* SnGeBi₄Se₈, isolated sheet: r²SCAN (remark: doubtful) electron affinity 5.67 eV
* WCrO6, sheet: PBEsol (remark: doubtful) electron affinity 8.08 eV